DFT results

Formula & System & Theory & Remark & Result \\
\hline
gas-phase reaction Al(NEtMe)3 + H2O → Al(NEtMe)2(OH) + HNEtMe & - & ωB97M-V//PBE0-D3(BJ) & not checked against measurements & enthalpy change of the reaction at 298 K -53.6 kJ/mol; ΔG (298 K, 1 bar) -65 kJ/mol; ΔG (500 K, 1 bar) -74 kJ/mol; ΔG (700 K, 1 bar) -84 kJ/mol \\
the gas-phase reaction SiCl3OCH(CH2N(CH3)2)(CH3) → CH3CHCHN(CH3)CH3 + SiCl3OH & - & r2SCAN-D4//PBE0-D3(BJ) & not checked against measurements & molar reaction enthalpy at 298 K 44.2 kJ/mol \\
gas-phase reaction Al(CH3CH(CH2)CH3)2Cp → Al(CH3CH(CH2)CH3)(CH3CHCH2)Cp + CH3 & - & r2SCAN+rVV10//PBE0-D3(BJ) & not checked against measurements & molar reaction enthalpy at 298 K 294.0 kJ/mol \\
the gas-phase reaction CH3NCO → CH3 + NCO & - & r2SCAN-D4//PBE0-D3(BJ) & not checked against measurements & molar reaction enthalpy at 298 K 355.7 kJ/mol \\
the gas-phase oxidative addition Ir(acac)(CO) + H2 → IrH2(acac)(CO) & acac: acetylacetonate & r2SCAN-D4//ωB97X-D3(BJ) & the same calculation in ωB97M-V missed its lab check on transition metals' reaction enthalpies & ΔH of reaction at 298 K -197.8 kJ/mol \\
gas-phase reaction WCl5 + cyclo[OSiH2OSiH2] → W(OSiH2OSiH2Cl)Cl4 & second reactant: a molecular model of a siloxane ring of two Si; surface modeled: silica & ωB97M-V//ωB97X-D3(BJ) & not checked against measurements; strong spin-orbit coupling is left out & ΔH of reaction at 298 K -166.0 kJ/mol; Gibbs free energy of the products relative to the reactants at 100 °C and 1 bar -112.5 kJ/mol; Gibbs free energy of the products relative to the reactants at 200 °C and 1 bar -96.9 kJ/mol; Gibbs free energy of the products relative to the reactants at 300 °C and 1 bar -81.2 kJ/mol; Gibbs free energy of the products relative to the reactants at 400 °C and 1 bar -65.5 kJ/mol \\
the gas-phase reaction BH3 + HF → BH2F + H2 & - & r2SCAN-D4//PBE0-D3(BJ) & - & enthalpy change of the reaction at 298 K -143.2 kJ/mol \\
gas-phase reaction Ga(NHMe)3 → GaH(NHMe)2 + HN=CH2 & - & ωB97M(2)//PBE0-D3(BJ) & not checked against measurements & enthalpy change of the reaction at 298 K 122.6 kJ/mol \\
gas-phase reaction cyclo[CH(CH(CH3)2)CH2CH2CH(CH3)CH2CH2] → cyclo[CH(CH3)CH2CH2CHCH2CH2] + CH3CHCH3 & - & PBE0-D3(BJ) & not checked against measurements & molar reaction enthalpy at 298 K 324.9 kJ/mol; reaction entropy ΔS at T = 298 K and p = 1 bar 220 J/(mol K) \\
gas-phase reaction In(iBu)Cl2 → InHCl2 + Me2C=CH2 & - & CCSD(T)//PBE0-D3(BJ) & not checked against measurements & enthalpy change of the reaction at 298 K 105.3 kJ/mol \\
gas-phase reaction YF3 + H2O → YF2(OH) + HF & - & CCSD(T)//PBE0-D3(BJ) & not checked against measurements & enthalpy change of the reaction at 298 K 49.0 kJ/mol \\
MoOCl3 + Al(CH3)3 → MoO(CH3)Cl2 + Al(CH3)2Cl (gas-phase ligand exchange) & - & r2SCAN-D4//ωB97X-D3(BJ) & not checked against measurements & ΔH of reaction at 298 K -73.7 kJ/mol \\
gas-phase reaction InMe2Cl + H2O → InMeCl(OH) + CH4 & - & PBE0-D3(BJ) & not checked against measurements & enthalpy change of the reaction at 298 K -46.4 kJ/mol; reaction entropy ΔSr (298 K, 1 bar) -12 J/(mol K) \\
gas-phase reaction Ir(iPr-amd)(CO)2 + NH3 → Ir(NH2)(CO)2 + HiPr-amd & iPr-amd: N,N'-diisopropylacetamidinato & CCSD(T)//PBE0-D3(BJ) & not checked against measurements & enthalpy change of the reaction at 298 K 140.6 kJ/mol \\
the gas-phase reaction Ir(EtCp)(chd) → Ir(chd) + EtCp & chd: 1,3-cyclohexadiene & r2SCAN+rVV10//PBE0-D3(BJ) & not checked against measurements & molar reaction enthalpy at 298 K 494.1 kJ/mol \\
gas-phase reaction MoO2Br2 + cyclo[NHSiH2NHSiH2] → MoO2(NHSiH2NHSiH2Br)Br & second reactant: a molecular model of a silazane ring of two Si; surface modeled: silicon nitride & ωB97M-V//ωB97X-D3(BJ) & not checked against measurements; the new group bends back onto the metal, which a surface may not allow; a structure keeps a stray imaginary mode & ΔH of reaction at 298 K -102.0 kJ/mol; Gibbs free energy of the products relative to the reactants at 100 °C and 1 bar -38.7 kJ/mol; Gibbs free energy of the products relative to the reactants at 200 °C and 1 bar -20.7 kJ/mol; Gibbs free energy of the products relative to the reactants at 300 °C and 1 bar -2.7 kJ/mol; Gibbs free energy of the products relative to the reactants at 400 °C and 1 bar 15.3 kJ/mol \\